First-principles data

formula & space group & system & theory & remark & result \\
\hline
Mg2NiAg & P4/mmm & Au substituting for Ag, 1 in 8 & HSE & - & N(E) within ~0.4 eV of E_F 0.327 states/eV per atom \\
MoO3 & P1 & neutral Mo vacancy (site 3 of 4), 32-atom cell, Mo-rich & AM05 & doubtful: it includes the strain energy of another functional's geometry & formation energy 11.60 eV \\